Simulation summary

α-Al2O3, magnesium dopant on an aluminum site (Mg_Al), ground-state configuration in each charge state by DD-r²SCAN (remark: not checked against measurements) -> minimum eigenvalue of the elastic dipole tensor P(q = -1), electron chemical potential at the VBM (positive for a defect that expands the host) 1.5 eV, intermediate principal component of the defect elastic dipole in charge state -1, Fermi energy at the valence-band maximum, positive for a defect that expands the host 11.1 eV, highest principal component of the elastic dipole tensor, P_max (charge state -1, Fermi level at the valence band maximum, positive for expansion of the host) 11.1 eV
4H-CSi, chlorine at an interstitial site (Cl_i), lowest-energy state along the hop path by HSE06 (remark: not checked against measurements) -> minimum eigenvalue of the elastic dipole tensor P(q = +1), electron chemical potential at the VBM (positive for a defect that expands the host) 11.5 eV, intermediate principal component of the defect elastic dipole in charge state +1, Fermi energy at the valence-band maximum, positive for a defect that expands the host 16.5 eV, highest principal component of the elastic dipole tensor, P_max (charge state +1, Fermi level at the valence band maximum, positive for expansion of the host) 43.2 eV